{"compound": "VW3N4", "space_group": "Pmm2", "system": "neutral C interstitial, 32-atom cell", "method": "EV93", "DOS near EF (about ±0.4 eV) [states/eV per atom]": 0.444}
{"compound": "La6Pt4CuAuIn6", "space_group": "P-62m, No. 189", "method": "r2SCAN+rVV10+SOC", "DOS near EF (about ±0.4 eV) [states/eV per atom]": 0.559}
{"compound": "TiMoCN", "space_group": "P-3m1, No. 164", "system": "neutral vacancy on the Ti sublattice (VTi) (next to 6 C), 32 atoms per supercell", "method": "OFR2", "DOS near EF (about ±0.4 eV) [states/eV per atom]": 0.352}
{"compound": "Y2FeIr4P3", "space_group": "C222, No. 21", "system": "Co substituting for Ir (CoIr) (site 2 of 3), 1 in every 12 substituted", "method": "GGA-PBEsol", "DOS near EF (about ±0.4 eV) [states/eV per atom]": 0.439, "spin polarization ratio near the Fermi energy [%]": 9.47, "cell spin magnetic moment [μ_B]": 7.124, "maximum spin magnetic moment on a single atom [μ_B]": 2.210}
{"compound": "Pd2SnTe3Se3", "space_group": "Cm, No. 8", "method": "SOGGA", "DOS near EF (about ±0.4 eV) [states/eV per atom]": 0.468}
{"compound": "HfTiNb6", "space_group": "Cmmm", "system": "W substituting for Nb (next to 2 Hf, 10 Nb and 2 Ti), 1 in 24", "method": "SCAN+rVV10", "DOS near EF (about ±0.4 eV) [states/eV per atom]": 1.436}
{"compound": "ZrPtSe2Te2", "space_group": "P3m1, No. 156", "method": "r2SCAN+D3(BJ)", "DOS near EF (about ±0.4 eV) [states/eV per atom]": 0.191}
{"compound": "YCu6Ge2", "space_group": "P4/mmm, No. 123", "method": "DFT-LDA", "DOS near EF (about ±0.4 eV) [states/eV per atom]": 0.321}